Calculated properties

Within rev-vdW-DF2, Al(CH3CH(CH2)CH3)2Cp adsorbed on Al/Ir-terminated IrAl(110) is found to have a nearest-neighbour Al_ads–Ir_surf distance of 2.47 Å, a minimum Al-Al bond length between adsorbate and surface of 2.60 Å, a nearest-neighbour C_ads–Ir_surf distance of 2.21 Å, a nearest-neighbour C_ads–Al_surf distance of 2.32 Å, a maximum Al–C bond distance in the adsorbate of 2.51 Å and a length of the longest C-C bond within the adsorbed species of 1.54 Å.